First-principles data

Formula, Symmetry, Case, Functional, Remark, Formation energy [eV]
Sn3PtS8 (tin platinum sulfide), "R-3m, rhombohedral", "neutral Sn(S) (next to 1 Pt and 2 Sn), 24-atom supercell, referenced to the pure elements", HSE06+D3(BJ), doubtful: it includes the strain energy of another functional's geometry, 1.48
CeCr2CSi2, P4/mmm, "neutral C interstitial, 24-atom cell, from the pure elements", r2SCAN, "doubtful: the cells may be in different spin or electronic states, so their differences needn't come from the stated change", 2.13
TaW2MoSe8, P-6m2, "neutral Li interstitial, 36-atom cell, from the pure elements", optB88-vdW, doubtful: it includes the strain energy of another functional's geometry, -0.33
Sc4AsBi3, "Cmmm, orthorhombic", "neutral V(Bi) (site 2 of 2), 32-atom supercell, referenced to the pure elements", PET-OMAD-S (machine-learned potential), -, 2.69
PdSnSe3 (palladium tin selenide), "C2/m, monoclinic", "neutral V(Sn), 30-atom supercell, referenced to the pure elements", r2SCAN, doubtful: it includes the strain energy of another functional's geometry, 3.14
HfIrGe, Pnma, "neutral Ir interstitial, 24-atom cell, from the pure elements", HSE06, doubtful: it includes the strain energy of another functional's geometry, 4.00
La5Pb3Sb (lanthanum lead antimonide), "P6_3/mcm, hexagonal", "neutral V(Sb), 36-atom supercell, referenced to the pure elements", PBEsol, -, 1.97
Sr-Mg-In compound SrMg6In6, "C2/m, monoclinic", "neutral V(Mg) (site 2 of 2), 26-atom supercell, referenced to the pure elements", r2SCAN+D3(BJ), -, 0.77
La6SiP2Se3, "C2/m, monoclinic", "neutral Si(Se) (site 1 of 2), 36-atom supercell, referenced to the pure elements", PET-OMat-S (machine-learned potential), -, 3.06
Ba2Cu2SSe2, "C2/m, monoclinic", "neutral Se(S), 28-atom supercell, referenced to the pure elements", r2SCAN, -, 0.51
In7GaP4As4, "Pmm2, orthorhombic", "neutral In(P) (next to 1 Ga and 3 In), 32-atom supercell, referenced to the pure elements", rMS-RPBEl, doubtful: it includes the strain energy of another functional's geometry, 2.22
In5AlAsSb5, Cm, "neutral Sb vacancy (site 3 of 5), 36-atom cell, from the pure elements", r2SCAN, doubtful, 3.07